[HSE06] Ba1 Bi4 Ca1 Mg4 (Cmmm) (remark: doubtful: the cell and its end members may not have kept one structure): ΔH_mix relative to BaMg2Bi2 (I4/mmm) and CaMg2Bi2 (I4/mmm) = 4.243 meV/atom